Computed values

crystal & space group & system & method & remark & result & expt. \\
\hline
SnGeC10 & P3m1 & - & r²SCAN & - & volume 9.1 Å³ per atom & - \\
Ti$_4$ZrC$_2$Se & P-6m2 & - & PET-MAD-S 1.6 (machine-learned potential) & - & elastic constant C44 37.53 GPa; Poisson's ratio (Hill average) 0.328; longitudinal speed of sound in a polycrystal 5.964 km/s; transverse speed of sound in a polycrystal 3.019 km/s; elastic Debye temperature 411.5 K & - \\
WTiSn2Se8 & C2/m & - & PET-OMAD-S (machine-learned potential) & - & lowest optical phonon at the zone centre (negative if imaginary) 29.08 cm⁻¹ & - \\
Sr4Se3 & R-3m & - & LDA & - & calculated band gap 0.00 eV & - \\
CdGa$_2$ & I4/mmm & - & GGA-PBEsol & - & energy of formation 0.05 eV per atom & - \\
MgZnO2 & I-42d & +1.5% biaxial strain in the (001) plane & LDA & - & hole mass (harmonic mean over directions) 0.908 m_e; energy relative to the unstrained cell 1.298 meV/atom; mean in-plane stress, positive in tension 1.147 GPa & - \\
AuZn2Sn & P4/mmm & - & HSE06 & - & calculated band gap 0.00 eV & - \\
Sr2AgO2Cl & R-3m & - & GGA-PBEsol & - & mean electron mass 0.62 electron masses & - \\
Sr$_3$Ga$_2$As$_4$ & C2/m & +1% [010] uniaxial strain & r²SCAN & - & density of states within about 0.2 eV of the Fermi level 0.054 states/eV per atom; energy relative to the unstrained cell 0.471 meV/atom; uniaxial stress, positive in tension 0.688 GPa & - \\
NbRuMo$_6$ & P4/mmm & - & PET-OMat-S (machine-learned potential) & without LO-TO splitting & top optical phonon 254 cm⁻¹ & - \\
Fe$_5$Al$_2$C$_3$ & R-3m & - & SevenNet-l3i5 (machine-learned potential) & - & lowest optical phonon at the zone centre (negative if imaginary) 56.88 cm⁻¹ & - \\
coesite (silica) & - & (100) in-plane biaxial strain of +2% & HSE06 & - & calculated band gap 7.45 eV & unstrained SiO2 (phase not stated): band gap 9.1 eV (298 K) \\